r2SCAN0 run on rock salt TmTe, 4f electrons in the valence (remark: in its own antiferromagnetic order) finished: total magnetic moment per atom = 0.00 Bohr magnetons per atom
AM05 run on α-Mn2SiO4 (remark: in its own antiferromagnetic order) finished: total magnetic moment per atom = 0.00 Bohr magnetons per atom